Computed values

zinc blende GeSi [F-43m, No. 216], native Ge interstitial, atomically ordered alloy, nearly Cs-symmetric defect with q = +1 and S = 1/2 / PBEsol on HSE06 geometries (remark: this charge is never the stable one) / spin population summed over all Ge atoms 0.41 electrons / spin population summed over all Si atoms 0.59 electrons
diamond cubic Si, vacancy-Ge pair (Vac_Si–Ge_Si), q = -1, S = 3/2, approximately C_3v symmetry / DD-PBE0 on HSE06 geometries (remark: the ground state is unsure) / spin population summed over all Ge atoms 0.28 electrons / spin population summed over all Si atoms 2.72 electrons
rutile GeO2 [P42/mnm], vacancy of Ge next to interstitial H, charge -2, spin 1/2, about Cs symmetry / hybrid DFT (HSE06) / spin population summed over all Ge atoms -0.02 electrons / spin population summed over all H atoms 0.00 electrons / spin population summed over all O atoms 1.02 electrons
low quartz (O2Si), vacancy-Ge pair (Vac_O–Ge_Si), -1 charge state, S = 1/2, symmetry close to C1 / PBEsol on HSE06 geometries (remark: a lower, rearranged state exists) / spin population summed over all Ge atoms 0.32 electrons / spin population summed over all O atoms 0.32 electrons / spin population summed over all Si atoms 0.35 electrons
β-N4Si3, O-Ge pair (O_i–Ge_Si), -1 charge state, S = 1/2, symmetry close to C1 / r2SCAN on HSE06 geometries (remark: this charge is never the stable one) / spin population summed over all Ge atoms 0.00 electrons / spin population summed over all N atoms 0.29 electrons / spin population summed over all O atoms 0.72 electrons / spin population summed over all Si atoms -0.01 electrons